{"formula": "Fe2AlB2", "sg": "P4/mbm", "case": "Pb(Al) center, 1 in every 6 substituted", "xc": "DFT (LDA)", "density of states within about 0.4 eV of the Fermi level [states/eV per atom]": 0.575, "spin polarisation near the Fermi level [%]": -29.33, "net spin moment of the cell [μB]": 14.46, "largest spin moment on one atom [μB]": 1.256}
{"formula": "NbMoPt14", "sg": "P4/mmm", "xc": "vdW-DF3-opt1", "density of states within about 0.4 eV of the Fermi level [states/eV per atom]": 0.928}
{"formula": "Y2FeZnC", "sg": "P4/mmm", "case": "Co(Fe) center, 1 in every 6 substituted", "xc": "hybrid DFT (HSE06)", "density of states within about 0.4 eV of the Fermi level [states/eV per atom]": 0.307}
{"formula": "MgCu3Zn9", "sg": "P-1", "xc": "GAM", "density of states within about 0.4 eV of the Fermi level [states/eV per atom]": 0.273}
{"formula": "Sr2TiTaO6", "sg": "Fm-3m", "case": "neutral Ti vacancy, 40-atom cell", "xc": "DFT (LDA)", "density of states within about 0.4 eV of the Fermi level [states/eV per atom]": 0.004}
{"formula": "HfPdSi", "sg": "P31m", "case": "neutral V(Si) center (next to 3 Hf and 6 Pd), cell size N_atoms = 27", "xc": "DFT (LDA)", "remark": "doubtful: the average over energy may be far from the value at the Fermi level itself, and can even change the other way", "density of states within about 0.4 eV of the Fermi level [states/eV per atom]": 0.429}
{"formula": "MgAg11Bi4Se16", "sg": "I-4m2", "xc": "r2SCAN+SOC", "density of states within about 0.4 eV of the Fermi level [states/eV per atom]": 0.521}
{"formula": "CrFe3Sb4", "sg": "P-3m1", "case": "In(Sb) center (next to 3 Cr and 3 Fe), 1 in every 16 substituted", "xc": "TM", "density of states within about 0.4 eV of the Fermi level [states/eV per atom]": 0.839, "spin polarisation near the Fermi level [%]": -29.74, "net spin moment of the cell [μB]": 33.83, "largest spin moment on one atom [μB]": 2.945}
{"formula": "CaNi5Al7", "sg": "C2", "xc": "DFT (LDA)", "density of states within about 0.4 eV of the Fermi level [states/eV per atom]": 0.483}
{"formula": "HfTi3Pd2", "sg": "P4mm", "xc": "rev-vdW-DF2", "density of states within about 0.4 eV of the Fermi level [states/eV per atom]": 0.769}
{"formula": "Ti5MoCo4", "sg": "P4/mmm", "case": "neutral V(Ti) center (site 2 of 3), cell size N_atoms = 40", "xc": "r2SCAN+rVV10", "density of states within about 0.4 eV of the Fermi level [states/eV per atom]": 0.945}
{"formula": "MnSn2SbO8", "sg": "Cmmm", "xc": "DFT-PBEsol", "density of states within about 0.4 eV of the Fermi level [states/eV per atom]": 0.163, "spin polarisation near the Fermi level [%]": 88.48, "largest spin moment on one atom [μB]": 3.357}